BeZnCd2S2Se2 [Pm] | AM05+U | reciprocal of the direction-averaged inverse hole effective mass: 0.382 m_e
orthorhombic Ca₂MgIn₃Zn₄ [C222] | PET-OMAD-S (machine-learned potential) | VRH shear modulus G: 25.60 GPa | Young's modulus E in the Hill approximation: 65.71 GPa | maximum zone-centre vibrational frequency of the computational cell: 249.4 cm^-1 | E_mix (ref. CaMg₂Zn₂ and CaIn₂Zn₂, both I4/mmm): -19.95 meV per atom | νH: 0.283 | longitudinal acoustic velocity (polycrystalline average): 3.942 km/s
monoclinic Sr₂ScWS₃O₃ [Cm] | HSE06 | volume per atom: 17.8 Å3/atom
cubic NaAg₃ZrSe₄ [P4̄3m], +2% equibiaxial strain in (111), other strain components zero | r2SCAN (remark: without LO-TO splitting) | maximum zone-center phonon frequency (no LO-TO splitting): 265 cm^-1
rhombohedral hafnium(IV) sulfide [R3̄m], [0001] axis strained by +1%, remaining dimensions unchanged | vdW-DF-C09 | E(ε) − E(0): 0.291 meV per atom | uniaxial stress (tension positive): 0.400 GPa
trigonal CaMg₂Sb₂ [P3̄m1], +3% equibiaxial strain in (0001), other strain components zero | HSE06@PBE | calculated min. direct gap: 1.537 eV
cubic Y₃InN [Pm3̄m], +2.25% equibiaxial strain in (001), other strain components zero | BEEF-vdW | lowest Γ-point phonon frequency excluding acoustic modes (imaginary reported as negative): 103.7 cm^-1
Li2LaAlO4 [I-42m] | LDA | VRH shear modulus G: 59.12 GPa | Young's modulus E in the Hill approximation: 154.8 GPa | stiffness matrix element C11: 262.0 GPa | stiffness matrix element C12: 87.53 GPa | stiffness matrix element C13: 92.70 GPa